Simulation summary

According to HSE06, monoclinic AsCa2H2PZn2 in Cm (remark: doubtful: it includes the strain energy of another functional's geometry) has an energy of mixing from CaZnPH and CaZnAsH in the P63mc structure of 2.104 meV/atom.